Computed values

According to GFN1-xTB (tight binding), GeSi₉ [R3m, #160] has a second-order elastic constant C13 of 45.43 GPa, a second-order elastic constant C33 of 158.4 GPa and a second-order elastic constant C44 of 40.42 GPa. At the r2SCAN+rVV10 level, Cu₂GaSr [R-3m, #166] shows a mean density of states in a window of roughly ±0.4 eV centred on EF of 0.420 states/eV per atom. At the PET-MAD-S 1.6 (machine-learned potential) level, GeMoSi₃W (010) [Amm2, #38] (slab thickness = 4.6 Å) shows an E_surf of 2.04 J/m2. At the PBE level, a Cl substitutional on F in AgHF₂ (silver hydrogen difluoride) [R-3m, #166] (sublattice concentration 1/16) shows a lattice parameter a of 3.875 angstrom, a length of lattice vector c of 14.41 angstrom, an avg. dopant–NN distance of 1.802 angstrom and a relative change in volume per atom of 4.149 %.